{"formula": "I6VZr", "sg": "P-31m", "case": "pressure: 4 GPa", "xc": "HSE06+D3(BJ)", "remark": "not the ground state", "net magnetic moment [μB per atom]": 0.4}